First-principles data

Task: estimate the DD-PBE0 result for Na2MnSnS4 (space group I-4, tetragonal) (remark: doubtful: the result may have an error that comes from the set-up or the analysis).
Answer: strong-absorption onset (α = 10 μm⁻¹) 2.932 eV